Within HSE, the F(O)-V(Zr) complex in monoclinic ZrO2 (remark: the host may rearrange around F_O–v_Zr(0); F_O–v_Zr can rearrange into a lower defect; the host may rearrange around v_Zr(-1); v_Zr can rearrange into a lower defect) is found to have an E_bind for F(O)⁺ + V(Zr)⁻ ⇌ (F(O)–V(Zr))⁰ (isolated defects minus complex) of 0.94 eV.
Within PBE0, Al on Hf's site next to Al on Hf's site in HfO2 (Pca21) (remark: the host may rearrange around Al_Hf–Al_Hf(0)) is found to have an E_bind for Al(Hf)⁰ + Al(Hf)⁰ ⇌ (Al(Hf)–Al(Hf))⁰ (isolated defects minus complex) of 1.43 eV.
The In(Ga)-V(Ga) complex in beta-Ga2O3 (C2/m) was studied in PBE0 (remark: In_Ga–v_Ga(+1) can rearrange into a lower defect; In_Ga–v_Ga can rearrange into a lower defect; the host may rearrange around In_Ga–v_Ga(+1); v_Ga(+1) can rearrange into a lower defect; the host may rearrange around v_Ga(+1); v_Ga can rearrange into a lower defect), where its E_bind for In(Ga)⁰ + V(Ga)⁺ ⇌ (In(Ga)–V(Ga))⁺ (isolated defects minus complex) equals -0.91 eV.
The La(Al)-V(Al) complex in α-Al2O3 was studied in HSE (remark: La_Al–v_Al(-3) may not be converged; La_Al–v_Al can rearrange into a lower defect; v_Al can rearrange into a lower defect), where its E_bind for La(Al)⁰ + V(Al)³⁻ ⇌ (La(Al)–V(Al))³⁻ (isolated defects minus complex) equals 0.76 eV.